Simulation summary

KPb2O6I (space group Fm-3m); DFT-r2SCAN (remark: doubtful); hole mass (harmonic mean over directions) 2.408 m_e
Al3 As3 In2 P2 (space group #160), biaxial ε∥ = -1%, (112̄0) plane; DFT-PBEsol; hole mass (harmonic mean over directions) 0.226 m_e; energy relative to the unstrained cell 2.098 meV/atom; mean in-plane stress, positive in tension -1.397 GPa
Lu2 Te3 (space group #167); optB88-vdW (remark: doubtful: the cell isn't fully relaxed); hole mass (harmonic mean over directions) 0.240 m_e
2H-AgAlO₂, biaxial ε∥ = +0.5%, (0001) plane; PBEsol+D3(BJ) (remark: doubtful); hole mass (harmonic mean over directions) 2.300 m_e
Al3 N6 Sc2 Y1 (space group #38); mBJ; hole mass (harmonic mean over directions) 0.536 m_e
Li1 Rb2 S4 V1 (space group #70), fixed Cs₂LiVS₄ cell; DFT-PBEsol; hole mass (harmonic mean over directions) 2.030 m_e
Na3V6N11 (space group P4bm), -2% uniaxial strain along [100]; DFT-PBEsol; hole mass (harmonic mean over directions) 1.652 m_e; energy relative to the unstrained cell 1.257 meV/atom; uniaxial stress, positive in tension -1.428 GPa
O9 Pb3 Ti2 Zr1 (space group #65), pressure: 2 GPa; r²SCAN+rVV10; hole mass (harmonic mean over directions) 0.485 m_e
cubic perovskite PbSnO₃; TASK (remark: doubtful); hole mass (harmonic mean over directions) 1.536 m_e
O6 Si2 Ti1 (space group #15); DFT-r2SCAN (remark: doubtful); hole mass (harmonic mean over directions) 2.241 m_e
S1 Se3 W2, sheet, in-plane uniaxial ε = +2%, ⊥ shortest lattice translation; DFT-PBE; hole mass (harmonic mean over directions) 0.429 m_e; energy relative to the unstrained cell 4.377 meV/atom; uniaxial stress, positive in tension 2.262 N/m
Br3 Cs1 Sr1 (space group #1), pressure: 4 GPa; DFT-PBE (remark: doubtful); hole mass (harmonic mean over directions) 1.405 m_e
Ga4As3P (space group Cm); r²SCAN+D3(BJ); hole mass (harmonic mean over directions) 0.185 m_e
In2 S1 Se1, sheet; DFT-PBEsol; hole mass (harmonic mean over directions) 4.404 m_e; mean in-plane Young's modulus of the sheet 51.74 N/m
Cl3 Cs1 Ge1 (space group #221), fixed CsGeBr₃ cell; DFT-PBEsol; hole mass (harmonic mean over directions) 0.143 m_e
MoO3, sheet; GLLB-SC; hole mass (harmonic mean over directions) 1.335 m_e